Computed values

HSE06+D3 run on Ge1 O3 Sn1 (R-3, No. 148), temperature: 300 finished: mean phonon thermal conductivity κ_ph at room temperature for isotopically pure material (Boltzmann transport, HSE06) = 20.14 W/mK, 4ph share of the total scattering rate of heat-carrying phonons at room temperature (HSE06 phonon BTE) = 3.0 %, cutoff MFP giving half of the total lattice thermal conductivity at room temperature by the BTE with the HSE06 hybrid functional = 170.1 nm
DFT-HSE06 run on SnSi4 (Cmcm), temperature: 300 finished: mean phonon thermal conductivity κ_ph at room temperature for isotopically pure material (Boltzmann transport, HSE06) = 25.58 W/mK, 4ph share of the total scattering rate of heat-carrying phonons at room temperature (HSE06 phonon BTE) = 6.7 %, cutoff MFP giving half of the total lattice thermal conductivity at room temperature by the BTE with the HSE06 hybrid functional = 152.8 nm
DFT-HSE06 run on 3R-YCuO2, temperature: 300 finished: mean phonon thermal conductivity κ_ph at room temperature for isotopically pure material (Boltzmann transport, HSE06) = 27.87 W/mK, 4ph share of the total scattering rate of heat-carrying phonons at room temperature (HSE06 phonon BTE) = 9.9 %, cutoff MFP giving half of the total lattice thermal conductivity at room temperature by the BTE with the HSE06 hybrid functional = 196.6 nm
DFT-HSE06 run on BeGe4O9 (C2/m), temperature: 300 finished: mean phonon thermal conductivity κ_ph at room temperature for isotopically pure material (Boltzmann transport, HSE06) = 28.71 W/mK, 4ph share of the total scattering rate of heat-carrying phonons at room temperature (HSE06 phonon BTE) = 3.1 %, cutoff MFP giving half of the total lattice thermal conductivity at room temperature by the BTE with the HSE06 hybrid functional = 54.2 nm